Calculated properties

According to r²SCAN, ScAu4(001) surface in I4/m (6.0 Å thin film) has an E_vac − EF of 4.3 eV.
According to HSE06, a neutral S-on-Mo antisite (next to 2 Se and 4 Te) in Mo4SSe4Te3 in Cm (24-atom cell, from the pure elements) (remark: doubtful: it includes the strain energy of another functional's geometry) has a formation enthalpy of 4.4 eV.
According to optB88-vdW, a freestanding sheet of ScGeBiTe4 in R3m (layer count 2) has a computed bandgap of 0.0 eV.
According to r²SCAN, Co3AgCu2(11-20) surface in P3m1 (5.1 Å thin film) has a surface energy of 1.7 J m⁻².
At the BLYP+D3(BJ) level, the (11-20) surface of RbLi2BiCl6 in R-3 (13.1 Å film) (remark: doubtful: the cells may differ in a second way, such as a distortion that only some of them made, so their differences needn't come from the stated change) shows an IP of 6.5 eV.
At the HSE06 level, Hf3Au5(110) surface in P4/mmm (7.4 Å thin film) shows a computed bandgap of 0.0 eV.
At the GGA-PBEsol level, F substituting for N (F(N)) in Ti2ZnN MAX phase (1 in every 8 substituted) shows an electronic DOS in a window of about ±0.4 eV centered on the Fermi energy of 0.543 states/eV per atom.
At the HSE06 level, GaAl3As2Sb2(11-20) surface in P3m1 (6.3 Å thin film) shows an electron affinity χ of 4.3 eV.
At the r²SCAN level, SrCaF2 in R-3m (remark: doubtful: the average over energy may be far from the value at the Fermi level itself, and can even change the other way) shows an electronic DOS in a window of about ±0.4 eV centered on the Fermi energy of 0.290 states/eV per atom.
According to BLYP, Sr4PbS5 in I4/m has an electron effective mass m* of 0.28 m_e.
At the GGA-PBEsol level, a neutral H interstitial in Ti2PBi in P63/mmc (32-atom cell) shows an electronic DOS in a window of about ±0.4 eV centered on the Fermi energy of 0.489 states/eV per atom.
At the AM05 level, the (110) surface of Ge4C in C2/m (10.8 Å film) shows a computed bandgap of 0.0 eV.